Calculated properties

Compound & Space group & System & Method & Result \\
\hline
tetragonal InS & I4/mmm, no. 139 & As interstitial ($\mathrm{As_{i}}$) & r²SCAN, against HSE06's band edges & depth of the defect's deepest level from the nearer band edge 0.25 eV \\
monoclinic Cr$_{3}$Rh$_{7}$ & C2/m, no. 12 & neutral Rh-site vacancy ($\mathrm{V_{Rh}}$), rhodium-rich environment & r²SCAN & E$_{form}$ 2.01 eV \\
triclinic Nb$_{2}$Se$_{9}$ & P$\bar{1}$, no. 2 & - & DD-RSH-CAM with spin-orbit coupling & calculated band gap E$_{g}$ 1.64 eV \\
orthorhombic Ca$_{3}$Au$_{4}$Ga$_{4}$ & Immm, no. 71 & (121)-oriented surface & r²SCAN & surface energy per unit area 0.79 J/m2 \\
Sc3AlO6 & R-3 & neutral O vacancy & r²SCAN & ΔM$_{tot}$ per vacancy 0.00 μ_B \\
tetragonal AgZnGaS$_{3}$ & I$\bar{4}$2d, no. 122 & - & r²SCAN & r2SCAN electronic dielectric constant 6.02 \\
orthorhombic CuHgInTe$_{3}$ & C222$_{1}$, no. 20 & - & HSE06 & calculated band gap E$_{g}$ 0.65 eV \\
orthorhombic BaSr$_{2}$Au$_{8}$Sn$_{3}$ & Pnnm, no. 58 & - & r²SCAN & formation energy from the elements -0.61 eV/atom \\
monoclinic Ni$_{5}$Cu$_{6}$ & C2/m, no. 12 & - & r²SCAN & shear modulus 75 GPa; E 198 GPa \\
monoclinic Cd$_{3}$Te$_{2}$S & Cc, no. 9 & - & r²SCAN+rVV10 & density 5.57 g/cc; signed distance to the hull of all other phases (positive above) 18 meV per atom; E$_{coh}$ 2.60 eV/atom \\
triclinic Be$_{8}$Al$_{8}$RuSi$_{7}$N$_{24}$ & P1, no. 1 & - & r²SCAN & formation energy from the elements -1.31 eV/atom \\
triclinic Pt$_{3}$V(SO$_{4}$)$_{4}$ & P$\bar{1}$, no. 2 & - & r²SCAN & atomic volume 14.5 Å^3/atom \\
tetragonal Be$_{2}$SnSiAs$_{4}$ & I$\bar{4}$, no. 82 & Pd replacing Si ($\mathrm{Pd_{Si}}$) & the study of a defect (r²SCAN, along one configuration coordinate) & defect luminescence FWHM at 300 K 0.20 eV; Huang-Rhys factor of the defect 2.6 \\
triclinic ordered In$_{0.5}$Ga$_{1.5}$O$_{3}$ & P$\bar{1}$, no. 2 & S interstitial ($\mathrm{S_{i}}$) & the study of a defect (r²SCAN, against HSE06's band edges) & defect formation energy for a midgap Fermi level, minimized over the allowed atomic chemical potentials 2.98 eV; interstitial E$_{f}$ at E$_{F}$ = E$_{g}$/2 (elemental chemical potential) 2.84 eV \\
monoclinic Bi$_{3}$SbTe$_{6}$ & P2$_{1}$/m, no. 11 & Al interstitial ($\mathrm{Al_{i}}$) & r²SCAN+rVV10, against HSE06's band edges & depth of the defect's deepest level from the nearer band edge 0.07 eV \\
Rb3Bi2I6Br3 & P21/c & (110) surface & r²SCAN+rVV10 & surface energy per unit area 0.18 J/m2 \\
orthorhombic Sc$_{2}$Sn$_{2}$O$_{7}$ & Pmmn, no. 59 & - & HSE06 & calculated smallest direct gap 2.88 eV \\
monoclinic ZrTe$_{3}$ & P2$_{1}$/m, no. 11 & - & r²SCAN+rVV10 & Wulff shape elongation 1.88; Wulff shape flatness 1.65; percentage of total facet area from the dominant form in the equilibrium morphology 43 %; average surface energy γ$_{avg}$ of the Wulff particle 0.33 J/m2; energy of formation of a 5 nm nanocrystal -0.740 eV/atom; sphericity Ψ of the equilibrium particle shape 0.80 \\
rhombohedral Sc$_{8}$CS$_{4}$ & R$\bar{3}$m, no. 166 & - & r²SCAN & shear modulus 54 GPa; E 134 GPa \\
hexagonal Er$_{3}$Co$_{11}$B$_{4}$ & P6/mmm, no. 191 & - & r²SCAN & atomic volume 11.6 Å^3/atom \\
antiperovskite La$_{3}$InN & Pm$\bar{3}$m, no. 221 & (211)-oriented surface & r²SCAN & surface energy per unit area 1.02 J/m2 \\
rhombohedral K$_{4}$ZnAs$_{2}$ & R$\bar{3}$m, no. 166 & neutral Zn-site vacancy ($\mathrm{V_{Zn}}$) & r²SCAN & ΔM$_{tot}$ per vacancy 0.00 μ_B \\
hexagonal BaGa(BO$_{3}$)F$_{2}$ & P6$_{3}$/m, no. 176 & Cs replacing Ba ($\mathrm{Cs_{Ba}}$) & the study of a defect (r²SCAN, along one configuration coordinate) & defect luminescence FWHM at 300 K 0.84 eV; Huang-Rhys factor of the defect 17.7 \\
orthorhombic Hf$_{3}$Co & Cmcm, no. 63 & - & r²SCAN & largest local moment 0.87 μ_B; saturation magnetization 0.00 T; unsigned degree of spin polarisation at E$_{F}$ 0.00 %; FM stabilisation energy against the most favourable competing order -19 meV per magnetic atom \\